Relaxed structures from a DFT study of a free-standing 0.85 nm thick (100) film of Mo2N (I41/amd); 4 atomic layers

They can include metastable forms, forms that only their symmetry keeps from distorting, and reference structures, such as a clean host or a free molecule. Many lattices were held, and may come from another functional.

A film (16 Mo and 8 N atoms), relaxed in PBEsol:
24
Lattice="4.2553 0 0 0 7.925 0 0 0 21.4" pbc="T T F"
N 2.128 3.842 7.405
N 0 6.064 7.405
Mo 0 3.982 7.624
Mo 2.128 5.924 7.624
Mo 0 0.164 7.669
Mo 2.128 1.817 7.669
Mo 2.128 4.032 9.603
Mo 0 5.875 9.603
N 0 0.023 9.653
N 2.128 1.958 9.653
Mo 0 2.154 9.651
Mo 2.128 7.752 9.651
Mo 0 3.789 11.749
N 2.128 3.986 11.747
N 0 5.921 11.747
Mo 2.128 6.117 11.749
Mo 0 0.069 11.797
Mo 2.128 1.912 11.797
Mo 2.128 4.126 13.731
Mo 0 5.78 13.731
Mo 2.128 0.02 13.776
Mo 0 1.961 13.776
N 2.128 2.101 13.995
N 0 7.805 13.995

A film (16 Mo and 8 N atoms), relaxed in r2SCAN:
24
Lattice="4.2553 0 0 0 7.925 0 0 0 21.4" pbc="T T F"
N 2.128 3.827 7.366
N 0 6.079 7.366
Mo 0 0.191 7.61
Mo 2.128 1.79 7.61
Mo 0 3.975 7.604
Mo 2.128 5.931 7.604
N 0 0.019 9.615
N 2.128 1.962 9.615
Mo 0 2.171 9.641
Mo 2.128 4.052 9.597
Mo 0 5.854 9.597
Mo 2.128 7.736 9.641
Mo 0 0.09 11.803
Mo 2.128 1.892 11.803
Mo 0 3.773 11.759
N 2.128 3.981 11.785
N 0 5.925 11.785
Mo 2.128 6.133 11.759
Mo 2.128 0.013 13.796
Mo 0 1.969 13.796
Mo 2.128 4.154 13.79
Mo 0 5.752 13.79
N 2.128 2.117 14.034
N 0 7.79 14.034
